Task: estimate the transition-state theory on HSE06-D3(BJ)//r2SCAN+rVV10 result for the reaction O-SiMe3* + ZrCl4 → O-ZrCl3* + SiMe3Cl (inhibitor's displacement; following O-H* + SiMe3(NMe2) → O-SiMe3* + HNMe2; the grafted Si is bonded to one O of the surface) on α-cristobalite SiO₂(101) terminated by 4.9 non-geminal single silanol groups per nm² (1.63 nm² supercell) (remark: not checked against measurements; a higher saddle may lie on the way).
Answer: lg(r/s⁻¹) per free surface site, gas → TS, 1 Torr, 200 °C -9.4, lg(r/s⁻¹) per free surface site, gas → TS, 1 Torr, 300 °C -7.9, lg(r/s⁻¹) per free surface site, gas → TS, 1 Torr, 400 °C -6.8, log10 k_ads→TS (k in s⁻¹) at 100 °C -14.8, log10 k_ads→TS (k in s⁻¹) at 200 °C -9.3 and log10 k_ads→TS (k in s⁻¹) at 300 °C -5.8

Q: What does HSE06-D3(BJ)//r2SCAN+rVV10 give for HfCl4 adsorbed on a full inhibitor layer of acetic acid (bound by AcOH + OH* → C2H3O2* + H2O; 6.7 per nm²) on amorphous HfO₂ surface with an OH density of 6.7 nm⁻² (surface cell area 1.19 nm²) (remark: not checked against measurements; one patch of a glass that a learned potential made)?
A: The molecular adsorption energy (negative if bound) is -1.67 eV.

Q: What does PBEsol ΔSCF on r2SCAN geometries give for a Si interstitial complexed with Ge on a lattice site in diamond cubic Si in Fd3̄m (charge +2, atom: Si with 9 Si at 2.46 to 2.78 Å and 1 Ge at 2.80 Å, part of the defect) (remark: such values missed their lab check; one k-point can split like atoms by about 0.3 eV; the frozen core may make Si's shifts 10 to 20% too large)?
A: The change in silicon 2p binding energy from its perfect-crystal value is 1.74 eV.

Task: estimate the HSE06//r2SCAN+rVV10 result for the reaction H(surface) + 1/2 F2(g) → F(surface) + 1/2 H2(g) on 4H-SiC(0001), with one H on each top Si atom, after replacing 1.0 H per nm² by F (0.98 nm² supercell) (remark: r2SCAN+rVV10 missed its lab check on metals; on the hexagonally stacked one of this polytype's two terraces).
Answer: mean reaction energy between zero coverage and this coverage -4.07 eV

Q: What does r²SCAN give for an O atom (bonded to 1 In, 1 Ga and 1 Zn; 3.52 Å from the defect) at an O vacancy holding one H (charge +1; as H on metal; the missing O was bonded to 2 In, 1 Ga and 1 Zn; nearest metals Ga at 1.8 Å, In at 2.1 Å, Zn at 2.5 Å, In at 2.5 Å and In at 3.6 Å) in amorphous In-Ga-Zn-O (In:Ga:Zn = 2:3:1) (remark: such values missed their lab check; a learned potential made the glass)?
A: The ¹⁷O NMR quadrupolar coupling parameter C_Q is 5.38 MHz and the asymmetry parameter η of the electric field gradient tensor is 0.64.

Q: What does r²SCAN give for a Zn atom (bonded to 3 O and 1 H; to 4 O without the defect; 1.76 Å from the defect) at interstitial H (charge -1; as H on metal; nearest metals Zn at 1.7 Å, Zn at 1.8 Å, Zn at 2.6 Å, Zn at 3.3 Å and Zn at 3.3 Å) in amorphous Ga-Zn-O with Ga:Zn = 1:5 (remark: such values missed their lab check; a learned potential made the glass; usually not the lowest form at this charge)?
A: The ⁶⁷Zn quadrupole coupling constant (C_Q) is -22.3 MHz and the asymmetry parameter η of the electric field gradient tensor is 0.46.

Q: What does r2SCAN+rVV10 give for the reaction C5H7O2* + H2O → Hacac + OH* at a full inhibitor layer of acetylacetone (enol) (bound by Hacac + OH* → C5H7O2* + H2O; 2.8 per nm²) on wz-CoO(0001) with 5.7 bridging OH nm⁻², as a model of the native oxide on cobalt (surface cell area 1.40 nm²)?
A: The O–Co bond length of the newly formed bond in the product is 2.04 angstrom.

Q: What does LDA on r2SCAN+rVV10 geometries give for a free-standing (10-10) film of 6 cation layers cut from wurtzite (P63mc) GaN (2×1 cell, with 1 H2O taken up on each face per 33 Å² cell) (remark: not checked against measurements; sensitive to the arrangement of H)?
A: The magnitude of the vacuum-level offset between the two faces is 0.00 eV.

Task: estimate the r2SCAN on r2SCAN+rVV10 geometries result for a surface Cu atom (bonded to 9 Cu, and to C of the adsorbate; 0.2 Å above the adsorbate-free surface's top heavy atom; one of 2 alike) beside intact adsorbed MgCp2 on clean Cu(111) surface (θ = 1.14 nm⁻²) (remark: partly dissociated, with a bond stretched by over 18%; at best metastable, as a reacted form is lower).
Answer: ground-state q_Bader(Cu) 0.12 e and final-state Bader charge of Cu, including the core-hole charge 0.62 e

Task: estimate the PBEsol at r2SCAN's lattice result for a H interstitial defect complexed with a C-for-P substitution in zinc-blende InP in F4̄3m (charge 0, C3v symmetry, local vibrational mode: the 2nd highest of 4, a bend or wag of H across its bond to C, 2-fold degenerate).
Answer: ω_harm (64-site cell, 1 k-point) 681 cm⁻¹

Q: What does CCSD(T)//ωB97X-D3(BJ) give for the gas-phase dissociative ionization e⁻ + SiMe2(SH) → SiMe(SH) + CH3⁺ + 2 e⁻ (remark: not checked against measurements)?
A: The thermochemical threshold at 0 K is 11.98 eV.

Q: What does ωB97M-V//r2SCAN+rVV10 give for ZrCp(NMe2)3 adsorbed on bare Ge(100), with buckled dimers (p(2×2)) (non-dissociative adsorption, θ = 0.78 nm⁻²) (remark: the same calculation in r2SCAN+rVV10 missed its lab check)?
A: The E_ads (negative for stable adsorption) is -2.33 eV.

Q: What does r2SCAN+rVV10 give for tris(dimethylamino)silane adsorbed on a-Si₃N₄ with an areal density of 4.3 per nm² for NH₂ and 4.3 per nm² for NH (surface cell area 1.16 nm²) (remark: one patch of a glass that a learned potential made; the reference surface relaxed to a lower form; the slab has a lower form)?
A: The change in the cell's dipole moment on adsorption (positive if its positive end points outward) is 0.13 e Å, the ZPVE contribution to the adsorption energy is 0.05 eV and the adsorption entropy ΔS_ads at 250 °C and 1 bar, harmonic approximation is -194 J/(mol K).

Q: What does CCSD(T)//ωB97X-D3(BJ) give for the gas-phase electron-impact dissociative ionization C₂H₃Cl + e⁻ → H⁺ + CH₂CCl + 2e⁻ (parent molecule: chloroethylene)?
A: The thermochemical threshold at 0 K is 18.22 eV.

Q: What does HSE06 + Boltzmann transport with a constant mean free path give for Lu₂Ir₃Si₅ in Ibam (crystal structure from r2SCAN, cell edges c, a, b in order of increasing length) (remark: the same calculation in r2SCAN missed its lab check)?
A: The apparent charge-carrier density from the modulus of the mean Hall constant at 295 K is 1.24 ×10²² cm⁻³ and the μH/λ at 295 K (mean free path λ in nm) is 1.74 cm2/V·s.

Q: What does r²SCAN give for an O atom (bonded to 2 In and 1 Ga; to 2 In and 2 Ga without the defect; 2.48 Å from the defect) at an O vacancy holding one H (charge -1; as H on metal; the missing O was bonded to 2 In and 1 Ga; nearest metals In at 2.0 Å, In at 2.0 Å, In at 3.4 Å, In at 3.4 Å and In at 3.5 Å) in amorphous In-Ga-O with In:Ga = 3:1 (remark: such values missed their lab check; a learned potential made the glass; metals trap two of the electrons, and in HSE06 such forms are almost never as stable as charge +1)?
A: The ¹⁷O NMR quadrupolar coupling parameter C_Q is 4.36 MHz and the asymmetry parameter η of the electric field gradient tensor is 0.38.

Task: estimate the PBEsol on rescaled r2SCAN geometries result for N at a vacancy trap on the Al sublattice of TiAl₃ in I4/mmm (lowest-energy Al site, N coordinated by 3 Al and 2 Ti) (remark: not checked against measurements).
Answer: binding energy of interstitial nitrogen to the vacancy excluding ZPE (positive for attraction) 0.95 eV and vacancy trap binding energy for the nitrogen interstitial (attraction positive, r2SCAN ZPVE included) 0.95 eV

Q: What does optB88-vdW//rev-vdW-DF2 give for the reaction MoCp2* → Mo(Cp)* + (Cp)* on Si-terminated tetragonal MoSi2(112) (remark: this method puts whole depositions too far uphill; the surface itself rearranges)?
A: The ΔE of reaction with adsorbates at infinite separation is -1.82 eV.

Q: What does r²SCAN give for a F-for-O substitution in bixbyite In₂O₃ in Ia3̄ (charge +1, atom: In with 5 O at 2.12 to 2.17 Å and 1 F at 2.29 Å, 2.3 Å from the defect)?
A: The In Bader charge q (ground state) is 1.95 e and the change in In Bader charge relative to the perfect crystal is 0.01 e.

Task: estimate the rev-vdW-DF2 result for Ni(CO)₂ adsorbed on δ-Ni₂Si(100) (b < a < c setting) with Ni termination.
Answer: d(Ni_ads–Si_surf), shortest 2.23 angstrom, d_min(Ni_ads-Ni_surf) 2.42 angstrom, d(C_ads–Ni_surf), shortest 1.84 angstrom, longest intra-adsorbate Ni-C bond length 1.93 angstrom and C–O bond distance in the adsorbate 1.17 angstrom

Task: estimate the r2SCAN+rVV10//rev-vdW-DF2 result for Mo(NH₂)Cl₃* + H* → Mo(NH₂)Cl₂* + HCl* on the Mo/N-terminated β-Mo₂N(001) surface (remark: the same calculation in rev-vdW-DF2 missed its lab check; may include the slab's own magnetism; the program warned about an electronic state; only an estimate, as no saddle converged).
Answer: reaction barrier referenced to the separately adsorbed reactants 2.74 eV

Task: estimate the unimolecular rate theory on ωB97M-V//PBE0-D3(BJ) result for gaseous MoOBr (10 Pa mixed with 100 Pa of N₂) (remark: this method missed its lab check on main-group rates).
Answer: log10 of an upper bound on the summed rates of all one-step unimolecular decomposition channels in s⁻¹ at 100 °C -44.9, log10 of an upper bound on the summed rates of all one-step unimolecular decomposition channels in s⁻¹ at 200 °C -33.4, log10 of an upper bound on the summed rates of all one-step unimolecular decomposition channels in s⁻¹ at 300 °C -26.0 and log10 of an upper bound on the summed rates of all one-step unimolecular decomposition channels in s⁻¹ at 400 °C -20.8

Q: What does r²SCAN give for Rh self-diffusion along the coincidence interface of Rh(111) with Si-terminated 3C-SiC(111) (4:3 supercell match, relative rotation 30°, with the strain (0.7% and 0.7%) applied to SiC) (remark: this method missed its lab check; an idealized interface; metastable, as the host can rebuild around the defect; may depend on the cell's width)?
A: The minimum activation energy over directions, referenced to bulk diffusion is -0.64 eV.

Q: What does r²SCAN give for an In atom (bonded to 6 O; 3.17 Å from the defect) at interstitial H (charge -1; as H on metal; nearest metals Zn at 1.8 Å, In at 2.0 Å, Ga at 2.8 Å, Ga at 3.1 Å and In at 3.2 Å) in InGaZnO₄ (amorphous) (remark: not checked against measurements; a learned potential made the glass; usually not the lowest form at this charge; without the cell's charged background, about 0.2 eV higher per unit of positive charge; with the core hole its sign may differ)?
A: The initial-state In 1s core-level binding energy shift relative to the In average in the defect-free film is 0.14 eV and the initial-state chemical shift of the In 1s XPS binding energy from the same atom's defect-free value is 0.12 eV.

Q: What does r²SCAN give for an O atom (neighbours Zn at 1.95 Å (which has 4 O), Zn at 1.99 Å (5 O), Zn at 2.05 Å (4 O), In at 2.31 Å (5 O); H at 2.22 Å; 2.22 Å from the defect) at interstitial H (charge 0; as H on metal; nearest metals Zn at 1.8 Å, Zn at 2.0 Å, In at 2.3 Å, In at 3.0 Å and Zn at 3.1 Å) in amorphous In-Zn oxide (In:Zn = 1:3) (remark: a learned potential made the glass; the structure isn't a minimum in HSE06; this form is never the stable one in HSE06)?
A: The A_iso(¹⁷O) is -45.0 MHz, the ¹⁷O hyperfine coupling Axx (smallest-magnitude principal value) is -18.0 MHz, the ¹⁷O hyperfine principal value (intermediate in magnitude) is -19.0 MHz and the largest-magnitude principal value of the ¹⁷O hyperfine tensor is -97.0 MHz.

Q: What does scalar-relativistic r2SCAN give for an isolated system of one neutral krypton atom and one neutral strontium atom (lowest-energy electronic solution found, interaction potential in units of the bare nucleus–nucleus Coulomb energy) (remark: not checked against measurements)?
A: The screening function φ(1.3 Å) is 0.00456, the screening function φ(1.4 Å) is 0.00353, the screening function φ(1.5 Å) is 0.00271, the screening function φ(1.6 Å) is 0.00208, the screening function φ(1.8 Å) is 0.00122 and the screening function φ(2 Å) is 0.000703.

Q: What does RPBE-D3//r2SCAN+rVV10 give for NH3 adsorbed on Si0.5Ge0.5(100)-(2×1), with one Cl on each dimer atom (coverage 0.82 per nm², intact) (remark: not checked against measurements; one random arrangement of the alloy)?
A: The E_ads (negative for stable adsorption) is -0.37 eV.

Q: What does r²SCAN give for w-AlN:B with B at 6.25% of cation sites (fully relaxed, single Al₄₅B₃N₄₈ SQS)?
A: The open-circuit longitudinal sound velocity along the c axis is 11.27 km s⁻¹.

Q: What does r2SCAN-D4//ωB97X-D3(BJ) give for gaseous Ir(dmae)⁻ (quartet, anion of: (2-dimethylaminoethoxo)iridium) (remark: a ground state's spin is unsure)?
A: The ΔEel(quartet → doublet) is 0.21 eV.

Q: What does optB88-vdW//rev-vdW-DF2 give for AlCl₂I* → AlClI* + Cl* on Al/Ir-terminated IrAl(110) (remark: the same calculation in rev-vdW-DF2 missed its lab check; the saddle has no imaginary mode on a rigid slab; the saddle is mainly another motion than the bond's breaking)?
A: The activation barrier relative to the adsorbed reactant is 0.45 eV and the transition-state energy relative to the gas-phase reactant is -2.20 eV.

Task: estimate the PBE0-D3(BJ) result for gaseous [Sr(OMe)2]2.
Answer: μ 9.69 D, HOMO level -5.52 eV, calculated ΔE_HOMO-LUMO 4.13 eV, zero-point vibrational energy 422.6 kJ/mol, standard absolute molar entropy, 298 K 617 J/(mol K) and harmonic frequency of the strongest IR band 1152 cm⁻¹

Q: What does HSE06+D3(BJ)//r2SCAN+rVV10 give for a single Rh adatom on hydroxylated α-Al2O3(0001), with 15.3 bridging OH per nm² (unreacted adsorbed state) (remark: the same calculation in r2SCAN+rVV10 missed its lab check)?
A: The adsorption energy relative to the isolated gas-phase atom (positive = exothermic) is 1.06 eV.